* rubidium silver cerium bromide (RbAgCeBr₆) in P3̄1c: r²SCAN+rVV10 average Bader volume of Rb 29.4 Å3, average Bader volume of Ag 19.7 Å3, average Bader volume of Ce 18.9 Å3, average Bader volume of Br 41.1 Å3